formula; space group; case; functional; remark; result
WMo4S5Se5; Cm; sheet, 2 layers; optB88-vdW; doubtful; E_vac − E_CBM 4.4 eV
Ni2CuPtFe; Pm, No. 6; -; PBEsol; -; E_form 0.0 eV/atom
InAg8Au2(100); C2/m, No. 12; film 14.2 angstroms in thickness; HSE06; doubtful: it includes the strain energy of another functional's geometry; E_surf 1.0 J/m²
Ir5TiSc4; P4/mmm, No. 123; -; HSE06; doubtful: it includes the strain energy of another functional's geometry; E_form -1.2 eV/atom
Mo9NbTa2; Immm, No. 71; -; r2SCAN; -; atomic volume 16 Å3/atom
TaPd; P4/mmm; (110) surface, 7.9 Å film; LDA; -; DOS near EF (about ±0.2 eV) 1.201 states/eV per atom
BiMnCsCl6; P312, No. 149; point defect Bi_i×, 27-atom host supercell; PBEsol; -; "calculated width of the largest electronic gap close to EF 1.127 eV; calculated HOMO-LUMO gap 1.127 eV"
Al3Ru2; I4/mmm, No. 139; point defect Mn_Al (next to 6 Al and 8 Ru), 1/15 substitution; PET-OMat-S (machine-learned potential); -; ΔE_sub 1.2 eV
VMoS3Se; -; point defect I_S (site 2 of 3) in a sheet, dopant: I, 16.7%; r2SCAN; doubtful; vacuum work function 5.9 eV
Ta3NbRu4; P4/mmm; -; PBEsol; -; DOS near EF (about ±0.4 eV) 0.854 states/eV per atom
ordered Sn0.2Ge0.8; Cm, No. 8; point defect Al_Sn (site 1 of 2), 1/6 substitution; r2SCAN+D3(BJ); doubtful: it includes the strain energy of another functional's geometry; ΔE_sub 0.1 eV
Zr7C2N5; P-1; neutral Zr vacancy (next to 6 N), 28-atom cell; PBEsol; -; DOS near EF (about ±0.4 eV) 0.225 states/eV per atom
Hf5Ge3; P6_3/mcm, No. 193; point defect W_Hf (8-fold site), 1/20 substitution; HSE06; -; DOS near EF (about ±0.4 eV) 0.386 states/eV per atom
Pt2CuAl3; P-4m2; neutral Al-on-Pt antisite (next to 6 Al and 2 Cu), 24-atom cell, from the pure elements; r2SCAN; -; E_form 2.5 eV
ZnCu2GeTe4; I-4, No. 82; point defect Ga_Cu (site 1 of 2), 1/10 substitution; revM06; doubtful; "calculated width of the largest electronic gap close to EF 1.146 eV; calculated HOMO-LUMO gap 1.146 eV"
Zr2Ta3Ge4; P21/c; (010) surface, 6.9 Å film; HSE06; -; calculated electronic band gap 0.0 eV